First-principles data

Q: What does r2SCAN-D4//ωB97X-D3(BJ) give for the gas-phase dissociative electron attachment e⁻ + MoH2Cl4 → MoHCl4 + H⁻ (remark: not checked against measurements; the neutral has a lower form)?
A: The thermochemical threshold energy at 0 K is 0.85 eV.

Q: What does PBE0-D3(BJ)//ωB97X-D3(BJ) give for the ionizing collision of an electron with a free IrClBr₂ molecule producing IrBr₂ + Cl⁺ + 2e (remark: not checked against measurements)?
A: The thermochemical threshold energy at 0 K is 15.61 eV.

Q: What does B2GP-PLYP-D3(BJ)//ωB97X-D3(BJ) give for the gas-phase dissociative ionization e⁻ + Mn(MeCp)(CO)3 → Mn(MeCp)(CO)2⁺ + CO + 2 e⁻ (remark: this method's mean absolute error is over its lab check's limit; the double hybrid and the other functionals disagree)?
A: The thermochemical threshold energy at 0 K is 10.20 eV.

Task: estimate the CCSD(T)//ωB97X-D3(BJ) result for the gas-phase dissociative ionization e⁻ + BH3(NHMe2) → BH3 + HNMe2⁺ + 2 e⁻ (remark: not checked against measurements).
Answer: thermochemical threshold energy at 0 K 9.82 eV

Q: What does r2SCAN-D4//ωB97X-D3(BJ) give for the gas-phase electron-impact dissociative ionization BaI + e⁻ → Ba⁺ + I + 2e⁻ (remark: not checked against measurements; the neutral has a lower form)?
A: The thermochemical threshold energy at 0 K is 8.55 eV.

Q: What does ωB97M-V//ωB97X-D3(BJ) give for the gas-phase dissociative electron attachment e⁻ + Rh(allyl)(CO) → Rh(CO)⁻ + allyl (remark: not checked against measurements)?
A: The thermochemical threshold energy at 0 K is 1.86 eV.

Q: What does B2GP-PLYP-D3(BJ)//ωB97X-D3(BJ) give for the gas-phase dissociative electron attachment e⁻ + ZrCl3(OiPr) → ZrCl2(OiPr) + Cl⁻ (remark: not checked against measurements)?
A: The thermochemical threshold energy at 0 K is 1.55 eV.

Q: What does ωB97M-V//ωB97X-D3(BJ) give for the dissociation of an isolated CH₃CHFCH₃ molecule into CH₃CHFCH₂ and H⁻ upon capture of a free electron (parent molecule: 2-fluoropropane) (remark: not checked against measurements)?
A: The thermochemical threshold energy at 0 K is 3.60 eV.

Q: What does r2SCAN-D4//ωB97X-D3(BJ) give for dissociative electron attachment to gas-phase CF₃CH₂CH₃ yielding CF₃CH₂CH₂⁻ + H (parent molecule: 1,1,1-trifluoropropane) (remark: not checked against measurements)?
A: The thermochemical threshold energy at 0 K is 3.74 eV.

Task: estimate the B2GP-PLYP-D3(BJ)//ωB97X-D3(BJ) result for the ionizing collision of an electron with a free GeH₂I₂ molecule producing GeH₂I + I⁺ + 2e (remark: not checked against measurements).
Answer: thermochemical threshold energy at 0 K 13.00 eV

Q: What does ωB97M-V//ωB97X-D3(BJ) give for the gas-phase dissociative ionization e⁻ + OiPr → MeCHO⁺ + CH3 + 2 e⁻ (parent molecule: isopropoxyl radical) (remark: not checked against measurements)?
A: The thermochemical threshold energy at 0 K is 10.36 eV.

Task: estimate the CCSD(T)//ωB97X-D3(BJ) result for the gas-phase dissociative ionization e⁻ + BCpCl2 → BCpCl + Cl⁺ + 2 e⁻ (remark: not checked against measurements).
Answer: thermochemical threshold energy at 0 K 18.00 eV

Q: What does CCSD(T)//ωB97X-D3(BJ) give for the gas-phase EI fragmentation ZnCl(O₂CH) + e⁻ → [Zn(O₂CH)]⁺ + Cl + 2e⁻ (remark: not checked against measurements)?
A: The thermochemical threshold energy at 0 K is 12.70 eV.

Task: estimate the CCSD(T)//ωB97X-D3(BJ) result for dissociative electron attachment to gas-phase TeO₂Br yielding TeOBr⁻ + O (remark: not checked against measurements; a ground state's spin is unsure).
Answer: thermochemical threshold energy at 0 K 0.17 eV

Task: estimate the r2SCAN-D4//ωB97X-D3(BJ) result for the dissociation of an isolated InClBr molecule into InBr and Cl⁻ upon capture of a free electron (remark: not checked against measurements).
Answer: thermochemical threshold energy at 0 K -1.47 eV

Q: What does CCSD(T)//ωB97X-D3(BJ) give for loss of neutral BCl₂ on electron ionization of gaseous BCl₂(O₂CH) to leave a rearranged O₂CH⁺ cation and 2 free electrons (remark: not checked against measurements)?
A: The thermochemical threshold energy at 0 K is 13.13 eV.

Q: What does ωB97M-V//ωB97X-D3(BJ) give for the gas-phase ion-pair formation e⁻ + W(CO)4(NCMe) → W(CO)4⁻ + MeCN⁺ + e⁻ (NCMe: acetonitrile) (remark: not checked against measurements)?
A: The thermochemical threshold energy at 0 K is 11.56 eV.

Q: What does CCSD(T)//ωB97X-D3(BJ) give for the gas-phase dissociative ionization e⁻ + Se(CF3) → Se⁺ + CF3 + 2 e⁻ (remark: not checked against measurements)?
A: The thermochemical threshold energy at 0 K is 12.17 eV.

Q: What does B2GP-PLYP-D3(BJ)//ωB97X-D3(BJ) give for the ionizing collision of an electron with a free CuHCl molecule producing CuH + Cl⁺ + 2e (remark: not checked against measurements; the double hybrid and the other functionals disagree)?
A: The thermochemical threshold energy at 0 K is 14.78 eV.

Q: What does ωB97M-V//ωB97X-D3(BJ) give for the gas-phase dissociative electron attachment e⁻ + ClCO → CCl + O⁻ (remark: not checked against measurements)?
A: The thermochemical threshold energy at 0 K is 5.77 eV.

Q: What does CCSD(T)//ωB97X-D3(BJ) give for the gas-phase dissociative ionization e⁻ + RuF3(OH) → RuF3⁺ + OH + 2 e⁻ (remark: not checked against measurements; a ground state's spin is unsure)?
A: The thermochemical threshold energy at 0 K is 13.49 eV.

Task: estimate the PBE0-D3(BJ)//ωB97X-D3(BJ) result for the gas-phase dissociative ionization e⁻ + SnCpMe3 → SnCpMe2 + CH3⁺ + 2 e⁻ (remark: not checked against measurements).
Answer: thermochemical threshold energy at 0 K 12.79 eV

Task: estimate the B2GP-PLYP-D3(BJ)//ωB97X-D3(BJ) result for the formation of the MoOF⁺/O⁻ ion pair in electron collisions with free MoO₂F molecules (remark: not checked against measurements).
Answer: thermochemical threshold energy at 0 K 13.52 eV

Task: estimate the CCSD(T)//ωB97X-D3(BJ) result for Ta⁻ production from gas-phase TaS by electron attachment with S atom loss (remark: not checked against measurements; some of this molecule's thresholds have a large triples correction; includes a large, rough spin-orbit shift; a ground state's spin is unsure; an atom's spin-orbit lowering may be too small).
Answer: thermochemical threshold energy at 0 K 5.50 eV

Q: What does r2SCAN-D4//ωB97X-D3(BJ) give for the gas-phase ion-pair formation e⁻ + AlMe2Cl → AlMeCl⁺ + CH3⁻ + e⁻ (remark: not checked against measurements)?
A: The thermochemical threshold energy at 0 K is 10.46 eV.

Q: What does ωB97M-V//ωB97X-D3(BJ) give for the electron-induced cleavage of a free Zr(SiH₃)Cl₃ molecule into neutral ZrCl₃, the SiH₃⁺ fragment ion and 2 outgoing electrons (remark: not checked against measurements)?
A: The thermochemical threshold energy at 0 K is 10.31 eV.

Q: What does B2GP-PLYP-D3(BJ)//ωB97X-D3(BJ) give for the gas-phase dissociative electron attachment e⁻ + In(CH2Ph)Cl2 → InCl2 + CH2Ph⁻ (remark: not checked against measurements)?
A: The thermochemical threshold energy at 0 K is 1.34 eV.

Q: What does PBE0-D3(BJ)//ωB97X-D3(BJ) give for the gas-phase dissociative ionization e⁻ + Sn(CH2Ph)Cl3 → SnCl3⁺ + CH2Ph + 2 e⁻ (remark: not checked against measurements)?
A: The thermochemical threshold energy at 0 K is 11.00 eV.

Task: estimate the r2SCAN-D4//ωB97X-D3(BJ) result for the gas-phase dissociative ionization e⁻ + CoCp(C2H4) → CoCp + C2H4⁺ + 2 e⁻ (remark: not checked against measurements).
Answer: thermochemical threshold energy at 0 K 12.38 eV

Q: What does PBE0-D3(BJ)//ωB97X-D3(BJ) give for the gas-phase ion-pair formation e⁻ + GaMe2(NEt2) → GaMe(NEt2)⁺ + CH3⁻ + e⁻ (remark: not checked against measurements)?
A: The thermochemical threshold energy at 0 K is 8.90 eV.

Task: estimate the B2GP-PLYP-D3(BJ)//ωB97X-D3(BJ) result for the gas-phase dissociative electron attachment e⁻ + InH2(NHtBu) → InH2 + NHtBu⁻ (remark: not checked against measurements).
Answer: thermochemical threshold energy at 0 K 2.36 eV

Task: estimate the ωB97M-V//ωB97X-D3(BJ) result for Bi⁻ production from gas-phase BiI by electron attachment with I atom loss (remark: not checked against measurements).
Answer: thermochemical threshold energy at 0 K 0.92 eV